First-principles data

- CaAl2HfO6 (space group P4/mmm), on the lattice of SrAl2HfO6: r2SCAN+rVV10 (remark: doubtful) hole mass (harmonic mean over directions) 0.841 m_e